trigonal InAlAsBi [P3m1] was studied in PET-MAD-S 1.6 (machine-learned potential), where its elastic constant C44 equals 17.84 GPa, its νH equals 0.296, its polycrystalline longitudinal elastic wave velocity vl equals 3.723 km/s, its polycrystalline transverse sound velocity equals 2.002 km/s and its θD from the mean sound velocity equals 213.6 K. Within DFT (PBEsol), wolfram is found to have an elastic constant C44 of 151.7 GPa, a Tm of 3532 K, a νH of 0.291, a polycrystalline longitudinal elastic wave velocity vl of 5.255 km/s, a polycrystalline transverse sound velocity of 2.851 km/s and a θD from the mean sound velocity of 378.1 K. Experiment gives W (Im-3m) a C44 of 151 GPa (bcc, single crystal, 298 K), a melting point of 3683 K (bcc, approximate), a Poisson's ratio of 0.28 (bcc), a longitudinal speed of sound of 5174 m/s, a transverse speed of sound of 2870 m/s (bcc) and a Debye temperature of 315 K (average value). tetragonal ErMn2AlAs [I4mm] was studied in SevenNet-0 (machine-learned potential), where its elastic constant C44 equals 31.50 GPa and its νH equals 0.354. trigonal FePtPd [P3m1] was studied in PET-OMat-S (machine-learned potential) (remark: not the ground state), where its elastic constant C44 equals 58.65 GPa, its νH equals 0.312, its polycrystalline longitudinal elastic wave velocity vl equals 4.370 km/s, its polycrystalline transverse sound velocity equals 2.284 km/s and its θD from the mean sound velocity equals 312.0 K.